Calculated properties

## amorphous GaZnO_x (Ga/Zn = 5/1), O atom (of a hydroxyl; neighbours Ga at 1.88 Å (which has 5 O), Ga at 2.07 Å (5 O); H at 0.989 Å; 0.99 Å from the defect) at interstitial H (charge -1; as a hydroxyl; nearest metals Ga at 2.3 Å, Ga at 2.6 Å, Ga at 2.7 Å, Zn at 3.0 Å and Ga at 3.2 Å)
HSE06 ΔSCF on r²SCAN geometries results
remark: a learned potential made the glass; metals trap two of the electrons; includes a lasting rearrangement of the glass; without the cell's charged background, about 0.2 eV higher per unit of positive charge
ΔE_B(O 1s) with respect to the pristine-film O average: 0.58 eV

## amorphous InGaZnO_x (In/Ga/Zn molar ratio 3/2/1), O atom (neighbours Ga at 1.95 Å (which has 4 O), Zn at 2.09 Å (5 O), In at 2.20 Å (5 O), In at 2.23 Å (6 O); 2.53 Å from the defect) at an O vacancy holding one H (charge +1; as H on metal; the missing O was bonded to 1 In, 1 Ga and 1 Zn; nearest metals Ga at 1.8 Å, In at 2.1 Å, Zn at 2.3 Å, Ga at 3.1 Å and In at 3.7 Å)
r²SCAN ΔSCF results
remark: not checked against measurements; a learned potential made the glass; without the cell's charged background, about 0.2 eV higher per unit of positive charge
ΔE_B(O 1s) with respect to the pristine-film O average: 0.25 eV